Simulation summary

With r²SCAN+U, we obtain for monoclinic Mn2VO5 (C2/c, No. 15) a modulus of rigidity (G) of 55 GPa and a Young's modulus of 142 GPa. With r²SCAN+rVV10, we obtain for tetragonal La2Th2Pu (I4/mmm, No. 139) a modulus of rigidity (G) of 26.6 GPa and a Young's modulus of 65.3 GPa. Calculations on FeOsO4 (P2/c) with r2SCAN meta-GGA yield a modulus of rigidity (G) of 97 GPa and a Young's modulus of 252 GPa. Calculations on orthorhombic Pr3Lu3CrSbTe (Pnnm, No. 58) with r2SCAN meta-GGA yield a modulus of rigidity (G) of 22 GPa and a Young's modulus of 58 GPa.